PBE gives the neutral point defect Li_i in In2GaAlO6 (P-6m2) (30-atom supercell) a max. displacement of host atoms of 0.148 angstrom. PET-OMat-S (machine-learned potential) gives CsRbGe2Cl6 (Pm) a heat of formation of -1.52 eV atom⁻¹.